First-principles data

Crystal, Space group, Case, Method, Remark, Result
monoclinic Ni5Ge(100) slab, C2/m, 3.7 Å thick film, r2SCAN+rVV10, -, DOS near EF (about ±0.2 eV) 0.886 states/eV per atom; spin polarization near the Fermi level -67.65 %; highest spin magnetic moment among all atomic sites 0.615 μ_B
tetragonal Mg2ZnN2(110) slab, I4/mmm, 11.1 Å thick film, DFT (LDA), doubtful: the cell isn't fully relaxed, electron affinity χ 3.65 eV
tetragonal BaCaAu2, P4/mmm, -, r2SCAN+D4, -, volume 27.0 Å^3/atom
rhombohedral CaLa2CrO6, R-3, "N_O defect, substitution level 1/18", DFT-r2SCAN, -, a-axis lattice constant 5.783 angstrom; c-axis lattice parameter 13.59 angstrom; average distance from the dopant site to its nearest neighbor 1.622 angstrom; lattice volume change on a per-atom basis 1.252 %
hexagonal GdPdTl(10-10) slab, P-62m, 6.7 Å thick film, DFT-HSE06, doubtful: it includes the strain energy of another functional's geometry, specific surface energy 1.20 J m-2
hexagonal IrAl3, P63/mmc, "Pb_Al defect (3-fold site), doped with 1.85% lead", DFT-PBEsol, -, a-axis lattice constant 4.295 angstrom; c-axis lattice parameter 7.728 angstrom; avg. dopant–NN distance (3 neighbors) 2.775 angstrom; lattice volume change on a per-atom basis 1.159 %
cubic Ti6PdAu, Pm-3, "neutral v_Ti defect, 32-atom supercell, elemental reference states", DFT-PBEsol, -, defect formation enthalpy ΔHf 2.49 eV
trigonal LaPdPb, P31m, -, DFT-r2SCAN, -, DOS near EF (about ±0.4 eV) 0.399 states/eV per atom
tetragonal Sc4SiSe3(100) slab, I4/mmm, 10.8 Å thick film, DFT-r2SCAN, -, specific surface energy 0.62 J m-2
rhombohedral Ba3La4O9, R3, -, DFT-HSE06, -, ρ_calc 5.883 g cm⁻³; average distance from each atom to its closest neighbor 2.400 angstrom; a-axis lattice constant 6.343 angstrom; c-axis lattice parameter 27.02 angstrom; mean La–neighbor distance (6 nearest neighbors) 2.450 angstrom
tetragonal W4Ir5Zn(101) slab, P4/mmm, 11.0 Å thick film, DFT-HSE06, -, calculated E_gap 0.00 eV
trigonal In4N3As(11-20) slab, P3m1, 7.3 Å thick film, DFT-HSE06, -, electron affinity χ 4.45 eV
orthorhombic HfNb2Ge, Cmcm, -, DFT-HSE06, -, calculated E_gap 0.00 eV
Ni3Au2In2, R-3m, -, DFT-HSE06, -, DOS near EF (about ±0.2 eV) 0.392 states/eV per atom
monoclinic Sn3Pt2S10, C2/m, -, HSE06+D3(BJ), doubtful: it includes the strain energy of another functional's geometry, formation energy from the elements -0.58 eV atom⁻¹
tetragonal Zn2InAl2(100) slab, I4/mmm, 9.9 Å thick film, BEEF-vdW, -, specific surface energy 0.80 J m-2